First-principles data

Compound & Symmetry & Case & Functional & Remark & Result \\
\hline
Ru(0001) + 5.3 I/nm² (adsorbed on the bare surface) & - & removal of one surface atom as RuI4(g), 0.76 nm² cell & r²SCAN+rVV10 & not checked against measurements; an upper bound & energy required for removal at the least strongly held site found, any ligands being taken from the surface 12.82 eV \\
W_3/Ge(100)-p(2×2), clean, asymmetric dimers & - & lowest form found, including any reaction with the surface & rev-vdW-DF2 & the same calculation in r2SCAN+rVV10 missed its lab check; may include a change of the surface itself; an atom lies within the surface; it reacts with the surface, and a lower structure may well be missing & island binding energy per atom with respect to well-separated adatoms (> 0 if bound) 0.07 eV \\
zinc-blende ZnS & F-43m & Ag on Zn's site, net spin 1 μB at charge 0 and 0 μB at charge -1 & HISS & such values missed their lab check & vertical emission energy for radiative capture of an electron by the defect in charge state 0 2.91 eV; vertical photoionization energy for electron emission from charge state -1 3.49 eV; vertical transition energy for radiative hole capture, initial charge state -1 0.43 eV; vertical optical ionization energy, hole to the valence band, initial charge state 0 1.01 eV \\
the gas-phase protolysis Al(C2H5)2(OH) + H2O → Al(C2H5)(OH)2 + C2H6 & - & - & transition-state theory with Eckart tunneling on PBE0-D3(BJ)//ωB97X-D3(BJ) & the same calculation in ωB97M-V missed its lab check on rates; overstated, as the saddle lies below the reactants & log₁₀ of the rate coefficient in cm³ molecule⁻¹ s⁻¹ at 100 °C in the high-pressure limit -11.6; log₁₀ of the rate coefficient in cm³ molecule⁻¹ s⁻¹ at 200 °C in the high-pressure limit -12.1; log₁₀ of the rate coefficient in cm³ molecule⁻¹ s⁻¹ at 300 °C in the high-pressure limit -12.3; log₁₀ of the rate coefficient in cm³ molecule⁻¹ s⁻¹ at 400 °C in the high-pressure limit -12.4 \\
C2H6/chlorinated rutile-TiO2(110) (Cl_t 2.6 nm⁻², Cl_br 2.6 nm⁻²) & - & coverage 0.87 per nm², intact & rev-vdW-DF2//r²SCAN+rVV10 & not checked against measurements; depends on the slab's thickness & ΔE_ads (negative means binding) -0.40 eV \\
amorphous gallium-zinc oxide (5:1 Ga:Zn) & - & O atom (bonded to 2 Ga and 1 Zn at 1.80 to 1.99 Å), defect-free, quenched sample 3 & HSE06 on r²SCAN geometries & such values missed their lab check; a learned potential made the glass & ¹⁷O quadrupole coupling C_Q (eQV_zz/h) 5.19 MHz \\
2H-WS2 & P63/mmc & interstitial H, net spin 0 μB at charge +1 and 1 μB at charge 0, in a metastable form at charge +1 & r²SCAN & one vibration describes it poorly; such barriers missed their lab check, and real ones can be far lower & classical hole trapping barrier from configuration-coordinate potential energy curves, defect charge 0 before capture 0.03 eV \\
wurtzite GaN & P63mc & Be-vacancy pair (BeGa–VGa), net spin 2 μB at charge +2 and 1 μB at charge +1 & HISS & the same atoms are lower as another defect; such values missed their lab check & FWHM at 0 K of the luminescence from electron capture by a centre of charge +2 0.45 eV \\
O interstitial in amorphous In-Zn-O (In:Zn = 1:3) & - & at a site where it rests at charge 0 as a peroxide ion, with O bonded to Zn at 2.01 Å, Zn at 2.09 Å, In at 2.21 Å, and O bonded to Zn at 1.97 Å, In at 2.15 Å & HSE06 & a learned potential made the glass; not checked against measurements, and a related check on crystals missed; one site in one model & transition level ε(0/2-) measured from the VBM 1.69 eV \\
PSG with a cation fraction P/(P + Si) of 1/9 (model Si32P4O74) & - & reaction P=O + H2 → P(H)-OH of one molecule with one P=O bond, at one 1.45 Å bond picked for a low product, with the attacked P bonded to 4 O, and the double bond's O to 1 P, at the transition state & r²SCAN+rVV10 & the glass is a bond-switching model; other bonds change too; the highest of 2 saddles; a higher saddle may lie on the way & distance from the attacked P to the double bond's O 1.55 Å; d(P–H) between the attacked atom and the attacking atom from the molecule 1.74 Å; attacking hydrogen–transferred hydrogen separation 2.61 Å; interatomic distance of the transferred H from the double-bond O 1.01 Å \\
atomic Cl coadsorbed with a pre-existing CH3 adlayer (7.9 nm⁻²) on Si-terminated TaSi2(10-12) & - & 1.53 nm² cell & rev-vdW-DF2 & the surface itself rearranges; the layer has a lower arrangement that the search missed & minimum bond length from adsorbed-species chlorine to surface tantalum 2.50 Å \\
cyclo[CCCHCHCHCH] adsorbed on Si-terminated tetragonal WSi2(112) precovered with 14.5 Si per nm² & - & 1.24 nm² cell & RPBE//rev-vdW-DF2 & the same calculation in rev-vdW-DF2 missed its lab check on clean surfaces; the surface itself rearranges; an adsorbed state may be short-lived; the search may have missed a lower arrangement of the layer & formation energy relative to CH4(g) and H2(g) 6.95 eV; coverage-induced change in adsorption energy from the clean surface (positive if weaker) -0.79 eV \\
amorphous In-Ga oxide (In:Ga = 2:1) & - & O atom (bonded to 3 In and 1 Ga; 2.75 Å from the defect) at an O vacancy holding two H (charge 0; as two H on metals; the missing O was bonded to 4 In; nearest metals In at 2.2 Å, In at 2.2 Å, In at 2.3 Å, In at 2.4 Å and Ga at 3.7 Å) & r²SCAN & such values missed their lab check; a learned potential made the glass & ¹⁷O quadrupole coupling C_Q (eQV_zz/h) -2.69 MHz; electric field gradient asymmetry parameter 0.53 \\
gaseous IF6 & - & name: iodine hexafluoride & binary-encounter-Bethe (BEB) theory on G0W0 levels//ωB97X-D3(BJ) & not checked against measurements & total electron ionization cross section at 100 eV 10.6 Å²; total electron ionization cross section at 200 eV 9.84 Å²; total electron ionization cross section at 500 eV 6.56 Å²; total electron ionization cross section at 1000 eV 4.19 Å² \\
molybdenite (MoS2) & P63/mmc & C-P pair (CS–PS), 2H polytype, at the measured lattice, charge -1, C3v symmetry & PBEsol & - & mean separation of the defect's carbon atom from 3 neighbouring molybdenum atoms 2.014 Å; bond length r(P–C) in the defect centre 2.094 Å \\
ordered Mg0.25Zn0.75Se & P-43m & Sb substitutional on Zn (SbZn), an ordered alloy & HSE06 & a charge may not be stable; the host's gap may be too narrow & transition level ε(3+/2+) measured from the VBM 0.02 eV; transition level ε(3+/2+) measured down from the CBM 2.62 eV \\
Si(110) surface with each topmost Si atom bonded to one H atom & - & etch step (*Si)Si(OH)3 + H2O(g) → *SiH + Si(OH)4(g) (H2O breaking the last Si-Si back bond; once the site has reacted with 2 H2O), 1.25 nm² cell & r²SCAN+rVV10 & its k-points omit Γ, so the gap may be too wide & highest occupied level of the slab relative to the vacuum level before reaction -5.21 eV; E_LUMO (slab, before reaction, vs. vacuum) -3.14 eV \\
hexagonal La2O3 & P-3m1 & Sb substitutional on La (SbLa), net spin 0 μB at charge +2 and 1 μB at charge +1, in a metastable form at charge +2 & DD-r²SCAN & one charge is never the lowest (negative U); such barriers missed their lab check, and real ones can be far lower & Marcus activation energy for electron capture by the defect in charge state +2 0.75 eV \\
gaseous Ru(CO)4(SMe2) & - & name: tetracarbonyl(dimethyl sulfide)ruthenium & G0W0@ωB97X-D3(BJ)//ωB97X-D3(BJ) & not checked against measurements & binding energy of occupied level 1, counted from the highest, with levels of like energy grouped 7.7 eV; binding energy of occupied level 2, counted from the highest, with levels of like energy grouped 9.4 eV; binding energy of occupied level 3, counted from the highest, with levels of like energy grouped 9.5 eV; binding energy of occupied level 4, counted from the highest, with levels of like energy grouped 10.6 eV; binding energy of occupied level 5, counted from the highest, with levels of like energy grouped 12.7 eV; binding energy of occupied level 6, counted from the highest, with levels of like energy grouped 13.8 eV \\
amorphous gallium-zinc oxide (1:2 Ga:Zn) & - & O atom (bonded to 4 Zn; 3.97 Å from the defect) at interstitial H (charge +1; as a hydroxyl; nearest metals Ga at 2.4 Å, Zn at 2.4 Å, Zn at 2.5 Å, Zn at 2.9 Å and Zn at 3.0 Å) & HSE06 on r²SCAN geometries & such values missed their lab check; a learned potential made the glass; includes a lasting rearrangement of the glass; the sign means little, as η is near 1 & ¹⁷O quadrupole coupling C_Q (eQV_zz/h) -2.33 MHz \\
C & Fd-3m & S on C's site next to interstitial H, charge 0, Cs symmetry, local vibrational mode: the highest of 3, mainly a stretch of S-H & PBEsol at r²SCAN's lattice & - & harmonic wavenumber ν̃ 3003 cm-1 \\
amorphous Ta2O5 with 4.7 OH per nm² & - & reaction O-AlEt2* + H2O → O-AlEt(OH)* + C2H6 (co-reactant's ligand exchange; following O-H* + AlEt3 → O-AlEt2* + C2H6; the grafted Al is bonded to one O and one OH of the surface), 1.27 nm² cell & transition-state theory on rev-vdW-DF2//r²SCAN+rVV10 & r2SCAN+rVV10 missed its lab check on barriers; a lower path may exist; one patch of a glass that a learned potential made & log₁₀ of the rate of crossing the barrier from the gas, per free site, in s⁻¹, at p = 1 Torr and T = 100 °C -0.1; log₁₀ of the rate of crossing the barrier from the gas, per free site, in s⁻¹, at p = 1 Torr and T = 200 °C 0.4; log₁₀ of the rate of crossing the barrier from the gas, per free site, in s⁻¹, at p = 1 Torr and T = 300 °C 0.7; log₁₀ of the rate of crossing the barrier from the gas, per free site, in s⁻¹, at p = 1 Torr and T = 400 °C 0.9; common logarithm of the rate constant in s⁻¹ for the adsorbed reactant to cross the barrier at 100 °C 1.7; common logarithm of the rate constant in s⁻¹ for the adsorbed reactant to cross the barrier at 200 °C 4.1 \\
O1 Zn1 & P63mc & Na_i at the core of the mixed threading dislocation with b = 1/3⟨11-23⟩, Burgers vector 1/3⟨11-23⟩, line along [0001], glide plane (1-100), lowest core structure found, one defect per 10.4 Å of line & HSE06 on r²SCAN geometries & not checked against measurements & most stable charge state at the dislocation core with the Fermi level at mid-gap 1 e; ground-state charge of the defect in bulk material away from the dislocation, EF at the middle of the band gap 1 e \\
the aqueous equilibrium [Zn(C6H5N3)(H2O)5]²⁺ + C6H5N3 ⇌ [Zn(C6H5N3)2(H2O)4]²⁺ + H2O & - & ligand, in any protonation state: benzotriazole & LC-ωPBE-D3(BJ)/SMD//B3LYP-D4 with no outer waters & the same calculation in ωB97M-V/SMD missed its lab check; the method's mean absolute error on like measurements is 10.4 log units & log10 of the complex formation constant at 25 °C 2.2 \\
unsupported (101) nanosheet comprising 6 cationic layers of t-HfO2 (P42/nmc) & - & indexed on a 3.6 × 3.6 × 5.2 Å cell, bare, doped with 2 Lu for Hf and 1 O vacancy per 45 Å² cell, dopants in the second cation layer & one-shot HSE06 on r²SCAN+rVV10 orbitals and geometries & the same calculation in r2SCAN+rVV10 missed its lab check; the doped film is only metastable; includes the doped film's leaving its phase with the dopants in the middle & segregation energy of Lu from the film's middle, negative if favorable -0.053 eV per Lu \\
6.25 cat.% La + 6.25 cat.% Sc co-doped tetragonal ZrO2 (P42/nmc) with compensating O vacancies on 3.12% of O sites & - & stress-free, one quasi-random Zr28La2Sc2O62 cell & PBEsol & not checked against measurements; the tetragonal cell is distorted, and is tetragonal only on average & smallest pseudocubic lattice constant 5.102 Å; intermediate pseudo-cubic cell parameter 5.114 Å; maximum pseudocubic lattice parameter 5.179 Å \\
α-quartz SiO2(0001) with 9.7 geminal silanols per nm² plus 2.8 HF per nm² & - & one impact of a neutral 25 eV Ar atom, incident along the normal, on a line that passes 1.49 Å from H 2.4 Å above the top and 1.65 Å from O 1.6 Å above the top, slab at 0 K, at the moment of the greatest force on the projectile & r²SCAN molecular dynamics & the total energy wasn't well conserved; one trajectory, not a mean & Ek(projectile) 10.06 eV \\
Cu(111) (clean surface) & - & F atom (bonded to P; one of 3 alike) of intact adsorbed PF3, coverage 1.14 per nm² & RPBE ΔSCF on r²SCAN+rVV10 geometries & its lab check passed, but had no case like this & F 1s core-level binding energy (CLBE, Fermi-level reference, aligned to one measured peak) 687.01 eV \\
Ni(CH2CHCH2)2* → Ni(CH2CHCH2)(CH2CHCH)* + H* on the Ni-terminated (100) surface of δ-Ni2Si (b < a < c setting) with 6.7 CH3/nm² preadsorbed & - & 1.05 nm² cell & rev-vdW-DF2 & the surface itself rearranges; the layer rearranges into a higher form than its reference, and a lower one may exist; getting through the layer probably has a higher barrier & C–H distance in the transition state, breaking bond 1.73 Å; magnitude of the TS imaginary frequency with the slab atoms held fixed 741 cm-1; net Bader charge of the adsorbate at the transition state -0.26 e; ΔE_ZPE‡ for the forward reaction -0.15 eV \\
CoCl2(10-14) with one added CoCl2 unit & - & reaction Co(DME)* + 2 Cl* → CoCl2(DME)(g) (DME = 1,2-dimethoxyethane) at the added Co atom (originally bonded to 4 Cl), 1.49 nm² cell & rev-vdW-DF2//r²SCAN+rVV10 & not checked against measurements & E_des of the etch product 1.56 eV \\
amorphous phase of In-Ga-Zn-O with 2:3:1 cation stoichiometry & - & O atom (of those within 4 Å) whose 1s level changes most at an O vacancy holding one H (charge -1; with two electrons trapped on metals) & LAK ΔSCF on r²SCAN geometries & not checked against measurements; a learned potential made the glass; some sites may ionize in a larger cell; some sites aren't minima in HSE06; some sites include a lasting rearrangement of the glass; most sites are probably less stable than at charge +1 & site-to-site variation (1σ) in the O 1s core-level shift across 30 sites 0.53 eV \\
ZrB2 & P6/mmm & Nb migration by the interstitial mechanism & PBEsol on r²SCAN geometries & not checked against measurements & in-plane migration barrier, (001) plane 1.27 eV; migration energy for three-dimensional diffusion 1.27 eV; E_int − E_min, with E_int for the true interstitial and E_min for the lowest-energy form, on a host site 0.52 eV; interstitial migration energy Em along a path that never takes a substitutional site 0.75 eV \\